HSE06 hybrid DFT predicts that a sheet of HfZrS4 (P2/m) (1 layer) has a theoretical bandgap energy of 1.91 eV.
rVV10 gives the (0001) surface of Ir3Pt (P63/mmc) (6.7 Å film) a vacuum work function of 5.78 eV.
PBEsol0 predicts that Si_Al (site 3 of 3) in Al7Te10 (R32, rhombohedral) (1 in 14) has a theoretical energy gap between occupied and unoccupied states of 1.277 eV, a net spin magnetization integrated over the cell of 1 μ_B and a maximum site-projected spin moment of 0.147 μ_B.
GGA-PBE predicts that the (010) surface of IrPtSi2 (Pmc21) (18.2 Å film) has a specific surface energy of 2.06 J m-2.
HSE06@PBE predicts that a sheet of SnO2 (P63mc) (1 layer) has a conduction band minimum below the vacuum level of 5.24 eV. As measured, SnO2 (P42/mnm) has an electron affinity of 5 eV.
r2SCAN meta-GGA gives FeSi-type ruthenium monosilicide(0 0 1) surface (P213, cubic) (16.6 Å film) a vacuum work function of 4.65 eV.
optB88-vdW predicts that Ba2NbSnO6 (P4/mmm) (remark: doubtful) has a D(E) averaged from about 0.4 eV below to about 0.4 eV above EF of 0.149 states/eV per atom.
PBE+D3(BJ) gives Sb2AsPO8 (Pm) a ρ of 4.626 g cm⁻³, a mean nearest-neighbour distance of 1.699 Å, a lattice parameter a of 4.753 Å, a unit-cell parameter b of 6.960 Å, a c of 5.207 Å and an angle β between the conventional lattice vectors a and c of 95.75 °.
RPBE predicts that KNaLa2Ti4O12 (Imm2, orthorhombic) (remark: doubtful) has a me* of 0.97 m_e.
DFT-LDA predicts that Nb2S3Te (Pmn21, orthorhombic) (remark: doubtful: it includes the strain energy of another functional's geometry) has a heat of formation of -1.04 eV per atom.
GGA-PBE predicts that an isolated sheet of Bi2Br2ClI3 has a mean nearest-neighbour distance of 2.922 Å, a vertical distance between the top and bottom atoms of 3.819 Å, a lattice parameter a of 7.590 Å, a unit-cell parameter b of 13.00 Å, an average nearest-neighbor distance around Br (CN = 2) of 2.918 Å and an average nearest-neighbor distance around Cl (CN = 2) of 2.779 Å.
DFT-LDA gives Br substituting for Cl in a sheet of CdCl2 (1 in 24) (remark: doubtful: it includes the strain energy of another functional's geometry) a substitution energy of 0.21 eV.
r2SCAN meta-GGA predicts that the (11-20) surface of BAlSb2 (R3m) (8.1 Å film) has an ionization potential (IP) of 4.94 eV.
GGA-PBE predicts that neutral H_i in germanium-III (24-atom cell) has a largest host-atom relaxation distance of 0.623 Å.
r2SCAN meta-GGA predicts that In2AsP(11-20) surface (P3m1, trigonal) (8.4 Å film) has a mean nearest-neighbour distance of 2.549 Å, a height difference between the highest and lowest nuclei in the film of 7.006 Å and a minimum interatomic distance of 2.498 Å.
PET-OMat-S (machine-learned potential) gives Ca substituting for Ba in BaSb2O6 (P-31m) (1 in 6) a substitution energy of 0.65 eV.
GGA-PBEsol gives Si_C in Ge7C (P-43m, cubic) (1 in 4) a D(E) averaged from about 0.4 eV below to about 0.4 eV above EF of 0.075 states/eV per atom.
r2SCAN meta-GGA gives CsCl-type VFe(1 1 0) surface (8.0 Å film) (remark: doubtful) a D(E) averaged from about 0.2 eV below to about 0.2 eV above EF of 0.915 states/eV per atom, a spin polarisation near the Fermi level of -11.26 % and a maximum site-projected spin moment of 2.038 μ_B.
PBE+D3(BJ) gives NbWS4 (Cm, monoclinic) a heat of formation of -1.06 eV per atom.
vdW-DF-cx predicts that YScN2(1 0 0) surface (P4/nmm, tetragonal) (10.1 Å film) has a conduction band minimum below the vacuum level of 2.59 eV.
GGA-PBE predicts that Ag substituting for Co in CoNiAl2 (Fm-3m) (1 in 8) has a lattice parameter a of 5.802 Å, a mean distance between the dopant and its 8 nearest neighbours of 2.608 Å and a ΔV/V (per-atom volumes) of 2.310 %.
GGA-PBEsol predicts that Te (C2) (under +1.5% of biaxial strain in the (11-20) plane) has a theoretical energy gap between occupied and unoccupied states of 0.065 eV.
DFT-LDA gives a sheet of Sr2CuO2I2 (I4/mmm) (3 layers) (remark: doubtful) a D(E) averaged from about 0.2 eV below to about 0.2 eV above EF of 0.157 states/eV per atom.
r2SCAN+D3(BJ) gives neutral V_Pt (site 3 of 3) in Pt3S2Se4 (P3m1, trigonal) (36-atom cell) a D(E) averaged from about 0.4 eV below to about 0.4 eV above EF of 0.332 states/eV per atom.